DFT results

[r²SCAN+rVV10] Mg2Zn4Se3Te3 [#156]: electron effective mass = 0.15 m0
[DFT-PBEsol] CaPdO3 [#148] (remark: doubtful): electron effective mass = 4.33 m0
[DFT-r2SCAN] BaCaZnAs2 [#36]: electron effective mass = 0.31 m0
[DFT-r2SCAN] LaGaSe2 [#31] (remark: doubtful): electron effective mass = 0.76 m0
[TASK] KRhS2 [#166]: electron effective mass = 0.56 m0
[WC] Rb3GaF6 [#2]: electron effective mass = 0.50 m0
[r²SCAN+D3(BJ)] HgGa4As4S [#160]: electron effective mass = 0.06 m0
[DFT-PBEsol] Cs4K2Rb2SeS3 [#42]: electron effective mass = 0.34 m0
[DFT-PBEsol] Cd3ZnSeTe3 [#160]: electron effective mass = 0.05 m0
[TASK] Mg2CdZnTe4 [#115]: electron effective mass = 0.21 m0
[DFT-HSE06] MgBeGe2As4 [#82]: electron effective mass = 0.21 m0
[DFT-r2SCAN] Ca2AlBiO6 [#87]: electron effective mass = 0.41 m0
[rSCAN] Bi2ScAlO6 [#146]: electron effective mass = 0.54 m0
[DFT-r2SCAN] BaCa5Sr2Ta4O18 [#174]: electron effective mass = 1.76 m0
[TASK] NaCaInF6 [#143]: electron effective mass = 0.76 m0
[DFT-PBEsol] Cu2ZnSiS2Se2 [#42]: electron effective mass = 0.14 m0
[HISS] Mg2PbHg3Se3Te3 [#8]: electron effective mass = 0.12 m0
[DFT-PBEsol] InAl2P2As [#8] (remark: doubtful): electron effective mass = 0.33 m0
[r²SCAN+rVV10] Sc4Se4TeS [#12]: electron effective mass = 0.46 m0
[DFT-r2SCAN] Rb2CaMgBi2 [P-4m2]: electron effective mass = 0.12 m0
[SCAN] Mg2Cd2Se3Te [#6]: electron effective mass = 0.15 m0
[DFT-PBEsol] CuGaSTe [I212121] (remark: doubtful: the gap is so narrow that the bands may be inverted): electron effective mass = 0.06 m0
[DFT (LDA)] CsRbIn2I4 [C2] (remark: doubtful): electron effective mass = 0.47 m0
[DFT-PBEsol] K2Na2MgZn3P4 [#42]: electron effective mass = 0.15 m0
[DFT-r2SCAN] Cs2LaBiS4 [#10]: electron effective mass = 0.41 m0
[r²SCAN+rVV10] Zr2TeSe6 [#12]: electron effective mass = 0.48 m0
[DFT-PBEsol] lithium aluminum selenide [#115]: electron effective mass = 0.21 m0
[MGGAC] CdHg3H4Br4 [#1]: electron effective mass = 0.58 m0
[LDA+SOC] Sr4SeTeS2 [#65] (remark: doubtful): electron effective mass = 0.34 m0
[LMBJ] Al6AsP3Sb2 [#1]: electron effective mass = 0.37 m0
[DFT-r2SCAN] ScIn3S6 [#146] (remark: doubtful: two programs disagree under PBEsol): electron effective mass = 0.49 m0
[BEEF-vdW] IrSbTe [#29]: electron effective mass = 0.94 m0